Calculated properties

We ran r2SCAN on interstitial Pt in amorphous Si$_2$N$_2$O (in the +2 charge state, mean over the most stable site of each cell) (remark: a learned potential made the glass; the guest binds to a flaw of the glass in some cells) and found that its Bader charge of Pt is 0.64 e and its net spin moment is 0.0 μB.

We ran r2SCAN on vacancy-mediated Pt diffusion in MoP in P-6m2, no. 187 (replacing molybdenum, with a molybdenum-site vacancy as its partner) (remark: a structure wasn't relaxed in its final electronic state) and found that its Bader charge of Pt (in the lowest state) is -0.28 e, its magnetic moment of Pt (in the lowest state) is 0 μB, its relaxation volume (in the lowest state) is -0.3 Å³, its shortest Pt-P distance (in the lowest state) is 2.48 Å and its shortest Pt-Mo distance (in the lowest state) is 3.15 Å.